Computed values

Within DFT-r2SCAN, CaMg$_2$Sb$_2$ (#164) is found to have a calculated Kane energy of the transition across the least direct gap of 0.00 eV.